Simulation summary

tetragonal BaPd2P4(100) surface (I4/mmm, No. 139), film thickness 13.6 Å / HSE06 hybrid DFT (remark: doubtful: it includes the strain energy of another functional's geometry) / surface energy per unit area: 0.46 J/m²
monoclinic BaAu8Zn4 (C2/m, No. 12), substitutional Pt impurity at the Au site (14-fold site), 1 of 16 replaced / DFT (PBEsol) / substitution energy: -0.17 eV
tetragonal Ir4Rh5Ni(110) surface (P4/mmm, No. 123), film thickness 3.8 Å / r2SCAN meta-GGA / work function φ: 5.31 eV
Sn3SiGe (Imma) / r2SCAN meta-GGA / aggregate compressional wave velocity VP: 4.346 km/s / shear sound speed (polycrystalline): 2.523 km/s / elastic Debye temperature θD: 270.3 K
tetragonal ScTe(110) surface (P4/nmm, No. 129), film thickness 14.1 Å / r²SCAN+SOC (remark: doubtful: it includes the strain energy of another functional's geometry) / surface energy per unit area: 0.39 J/m²
V4GaPb (P4/mmm) / rSCAN / N(E) within ~0.4 eV of EF: 0.708 states/eV per atom
triclinic CuWO4, substitutional Ta impurity at the Cu site, 1 of 4 replaced / PBEsol+DMFT (remark: not the ground state) / maximum PM-phase persistent d-shell moment: 0.000 μB / maximum instantaneous local moment of a d shell: 0.250 μB
orthorhombic Ca2IrRhGe4 (Amm2, No. 38), substitutional Zn impurity at the Ge site (next to 1 Ge, 2 Ir and 1 Rh), 1 of 16 replaced / HSE06 hybrid DFT (remark: doubtful: it includes the strain energy of another functional's geometry) / substitution energy: 0.12 eV
rhombohedral SrNiAl2(11-20) surface (R-3m, No. 166), film thickness 10.4 Å / DFT (PBEsol) (remark: doubtful) / N(E) within ~0.2 eV of EF: 0.811 states/eV per atom
Ti3Pt2NiSi3 (P3m1), (11-20) surface, 4.1 Å film / r²SCAN+rVV10 / surface energy per unit area: 2.42 J/m²
monoclinic GaVO4(001) surface (C2/m, No. 12), film thickness 18.6 Å / HSE06 hybrid DFT / theoretical energy band gap: 3.72 eV
orthorhombic Zn3Ga2Ge3N8 (Cmm2, No. 35), substitutional Cd impurity at the Ga site (site 1 of 2), 1 of 4 replaced / r2SCAN meta-GGA / substitution energy: 3.02 eV
cubic ScTiCo2(110) surface (Fm-3m, No. 225), film thickness 6.4 Å / DFT (PBEsol) / largest local magnetic moment (spin contribution): 0.000 μB
trigonal SnGeSiO6(11-20) surface (P312, No. 149), film thickness 7.2 Å / r2SCAN meta-GGA (remark: doubtful: the cells may differ in a second way, such as a distortion that only some of them made, so their differences needn't come from the stated change) / theoretical energy band gap: 2.44 eV
RuNiCu2 (R3m) / SevenNet-0 (machine-learned potential) / G_VRH: 37.96 GPa / Young's modulus (Voigt–Reuss–Hill average): 105.9 GPa / C11: 234.8 GPa / C12: 161.6 GPa / C13: 116.5 GPa / C33: 261.6 GPa
tetragonal NbAlC(110) surface (P4/nmm, No. 129), film thickness 8.9 Å / r2SCAN meta-GGA / surface energy per unit area: 1.26 J/m²
orthorhombic YAgTeS (Cmm2, No. 35) / BEEF-vdW / volume: 26.1 Å³/atom
monoclinic InGaAl2O6 (C2/c, No. 15) / DFT (PBEsol) / wavenumber of the lowest-lying optical phonon at the Brillouin zone centre (negative if imaginary): 54.08 cm⁻¹
orthorhombic CdHgTe2(001) surface (Pnma, No. 62), film thickness 12.0 Å / r2SCAN meta-GGA (remark: doubtful: it includes the strain energy of another functional's geometry) / surface energy per unit area: 0.28 J/m²
hexagonal Hf5Si3 (P63/mcm, No. 193), substitutional vanadium impurity at the Si site, 1 of 12 replaced / PET-MAD-S 1.6 (machine-learned potential) / substitution energy: 2.97 eV
orthorhombic Ti3Rh (Cmcm, No. 63) / PET-OMAD-S (machine-learned potential) / bulk modulus K: 140 GPa
tetragonal Co2AlSi(110) surface (P4/mmm, No. 123), film thickness 3.8 Å / r2SCAN meta-GGA (remark: doubtful) / net spin moment: 0.55 μ_B/atom
orthorhombic Mg2Cd3S3Se2(100) surface (Imm2, No. 44), film thickness 8.3 Å / HSE06 hybrid DFT / surface energy per unit area: 0.43 J/m²
NaBaNb2O6 (Cmmm), neutral Nb interstitial, 30-atom cell, from the pure elements / DFT-LDA (remark: doubtful: it includes the strain energy of another functional's geometry) / ΔEf: 2.38 eV
trigonal Au3CuSn4 (P-3m1, No. 164), substitutional In impurity at the Sn site (site 1 of 4), 1 of 24 replaced / r2SCAN meta-GGA / substitution energy: -0.28 eV
Ni2CuSb, slab model of the (110) surface, thickness ~10 Å, Zn replacing the outermost Cu atoms / DFT (PBEsol) / ⟨dNN⟩: 2.511 Å / out-of-plane distance between the outermost atoms: 8.873 Å / nearest-neighbor distance between a substituted site and the rest of the film: 2.574 Å
tetragonal Sc3Rh2Al (P4/mmm, No. 123) / SG4 (remark: doubtful: it includes the strain energy of another functional's geometry) / heat of formation: -0.79 eV/atom
cubic V3W (Fm-3m, No. 225) / WC / N(E) within ~0.4 eV of EF: 1.373 states/eV per atom
monoclinic Sn5Te6(110) surface (C2/m, No. 12), film thickness 18.6 Å / r²SCAN+D3(BJ)-ATM / work function φ: 4.70 eV
monoclinic Ga4VO8 (C2/m, No. 12) / HSE06 hybrid DFT (remark: doubtful) / theoretical max. energy gap near EF: 3.203 eV
Y2RhSi2 (C2/m) / r2SCAN meta-GGA / heat of formation: -1.04 eV/atom
tetragonal Ru4Zn2SnGe (P4/mmm, No. 123), substitutional Mg impurity at the Sn site, 1 of 4 replaced / PET-OMat-S (machine-learned potential) / substitution energy: 0.57 eV